Calculated properties

Calculations on iridium (Ir) with DFT (r2SCAN) yield a root-mean-square Fermi speed ⟨v_F²⟩^(1/2) of 8.64 10⁵ m/s, a plasma frequency ωp along a of 10.85 eV, a ħω_p,b of 10.85 eV and an intraband plasma frequency for c-axis polarisation of 10.85 eV. Calculations on the (001) surface of GeSCl2 [No. 52] with DFT (r2SCAN) yield a surface energy per unit area of 0.0 J m⁻². With DFT (r2SCAN), we obtain for Dy5AsS5 [C2/m] an atomic volume of 23 Å³/atom. With optB86b-vdW, we obtain for Sn2As2Te5 [P-3m1] a magnetization M of 0.0 Bohr magnetons per atom. With DFT (r2SCAN), we obtain for Y16Bi15CrO48 [No. 1] (remark: the magnetic order is undecided) a maximum on-site magnetic moment of 2.33 μ_B, a magnetization of 0.03 T and an energy by which FM order is favored over the best competing order of 0.0 meV per magnetic atom. With DFT (r2SCAN), we obtain for the (111) surface of Li5Cu2Ni3O10 [P-1] a surface energy per unit area of 0.9 J m⁻². With r²SCANh, we obtain for TlBiCu16Hg6Ge8S32 [No. 8] (NSP calculation) a ρ_calc of 5.44 g cm⁻³. Calculations on interstitial Co in MgHg2CdS4 [No. 121] with the study of a defect (r²SCAN+rVV10, against HSE06's band edges) yield a mid-gap defect formation energy in the most favourable chemical-potential limit of 0.92 eV and a midgap interstitial formation energy E_form relative to the elemental phase of 0.26 eV. Calculations on Na3OBr [Pm-3m] with DFT (r2SCAN) yield a hole polaron level depth (ε_pol − E_VBM) of 1.52 eV and a hole self-trapping energy of 0.62 eV. With DFT (r2SCAN), we obtain for the (041) surface of Tb2Ni2In [No. 65] (NSP calculation) a work function of 3.5 eV. With the study of a defect (r²SCAN, against HSE06's band edges), we obtain for interstitial Na in Bi3ScO6 [No. 148] a midgap interstitial formation energy E_form relative to the elemental phase of -0.64 eV. With r²SCAN+rVV10, we obtain for iron arsenic sulfide (FeAsS) [No. 14] a ρ_calc of 6.39 g cm⁻³, an energy relative to competing phases of -36 meV per atom and a cohesive energy (E_coh) of 4.09 eV atom⁻¹. As measured, it has a density of 6.1 g/cm³ (arsenopyrite). With r²SCAN+rVV10, we obtain for Mg6GeO8 [No. 225] a ρ_calc of 3.93 g cm⁻³, an energy relative to competing phases of 14 meV per atom and a cohesive energy (E_coh) of 5.34 eV atom⁻¹. With DFT (r2SCAN), we obtain for the (211) surface of Mg16S15Br [No. 217] a surface energy per unit area of 0.7 J m⁻². With DFT (r2SCAN), we obtain for Ba8AlRh7F40 [P-1] a ρ_calc of 5.47 g cm⁻³, an energy relative to competing phases of 71 meV per atom and a cohesive energy (E_coh) of 4.65 eV atom⁻¹. With r²SCAN+rVV10, we obtain for Ag2HgSiSe4 [I-42m] an atomic volume of 25 Å³/atom. Calculations on the (110) surface of thortveitite (scandium disilicate) [No. 12] with r²SCAN+rVV10 yield a semilocal EA of 2.95 eV and a semilocal IP of 7.93 eV. With hybrid DFT (HSE06), we obtain for Li7NbO6 [No. 1] a computed energy band gap of 5.5 eV. Calculations on the (170) surface of Sc3Ir2Ge3 [No. 63] with DFT (r2SCAN) yield a surface energy per unit area of 1.4 J m⁻². With r²SCAN+rVV10, we obtain for Cu2CdGeSe4 [Pmn21] a magnetization M of 0.0 Bohr magnetons per atom. Calculations on In2GeTe [No. 122] with the study of doping limits (r²SCAN, against HSE06's band edges) yield an n-type Fermi-level pinning position below the conduction band edge of -0.53 eV and a p-type Fermi-level pinning energy above the valence-band maximum of 0.17 eV. With r²SCANh, we obtain for Ag16Zn8TiSi7Se32 [I-4] a ρ_calc of 5.37 g cm⁻³ and an energy relative to competing phases of 10 meV per atom. Calculations on SrLaNiO4 [No. 107] with DFT (r2SCAN) yield an atomic volume of 13 Å³/atom. Calculations on the (110) surface of beta-Ti3Au [No. 223] with DFT (r2SCAN) yield a surface energy per unit area of 2.3 J m⁻².